r2SCAN ΔSCF on r2SCAN+rVV10 geometries gives a Mg atom (in C5H5MgO3; bonded to C, and to 3 O of the surface) of the adsorbed product of the step O-Mg(C5H5)* + O3 → O-Mg(C5H5O3)* (earlier: MgCp2 binds at O-H and loses Cp as CpH) on hydroxyl-covered MgO(111) bearing 13.1 bridge-bonded OH per nm² (adsorbed at a surface density of 1.09 × 10¹⁴ per cm²) (remark: its lab check passed, but had no case like this; the product may have lower forms) a core-level Mg 2p3/2 binding-energy shift (relative to the substrate's own line) of 0.65 eV, an initial-state part of the Mg 2p3/2 shift (relative to the substrate's own line) of 0.69 eV and a final-state (screening) part of the Mg 2p3/2 shift (relative to the substrate's own line) of -0.04 eV.